Task: estimate the vdW-DF result for AlNbO₄ [No. 115].
Answer: volume 10.4 Å³ per atom

Q: What does WC give for VNbO4 [P-4m2]?
A: The density of states within about 0.2 eV of the Fermi level is 0.278 states/eV per atom, the spin polarisation near the Fermi level is 81.22 % and the largest spin moment on one atom is 1.587 μB.

Q: What does PBEsol give for BaAg₂SnSe₄ [No. 23] (uniaxially strained by +1.5% along [001])?
A: The energy relative to the unstrained cell is 0.542 meV/atom and the uniaxial stress, positive in tension is 0.430 GPa.

Q: What does Tersoff (force field) give for Ge₅Si [No. 156] (remark: without LO-TO splitting)?
A: The highest zone-center phonon frequency is 425 cm⁻¹.

Q: What does PET-MAD-S 1.6 (machine-learned potential) give for YRu₃Si₂ [No. 191]?
A: The volume is 15.9 Å³ per atom.

Q: What does MACE-MPA-0 (machine-learned potential) give for TiHfCN [No. 123]?
A: The volume is 11.1 Å³ per atom.

Task: estimate the MACE-MPA-0 (machine-learned potential) result for WMoIrPt [No. 25].
Answer: volume 15.1 Å³ per atom

Q: What does r2SCAN+rVV10 give for CdGeAs₄N₂ [No. 187]?
A: The computed band gap is 0.00 eV.

Task: estimate the MACE-MPA-0 (machine-learned potential) result for HfTa₂O₆ [No. 164] (remark: doubtful: it relaxed to a cell whose proportions differ from the given one's by over 8%; without LO-TO splitting).
Answer: highest zone-center phonon frequency 522 cm⁻¹

Task: estimate the r²SCAN result for Cu2ZnPbS4 [Pmn21].
Answer: density of states within about 0.4 eV of the Fermi level 0.380 states/eV per atom and energy relative to the I-4 structure 8.79 meV/atom

Q: What does optB88-vdW give for Na₆ZnGe₂ [No. 12]?
A: The formation energy is -0.17 eV per atom.

Task: estimate the vdW-DF-cx result for MnFeNi [No. 156] (+5.4% shear deformation between [0001] and [1-100]).
Answer: density of states within about 0.2 eV of the Fermi level 1.309 states/eV per atom and mean Fermi velocity 2.754 10⁵ m/s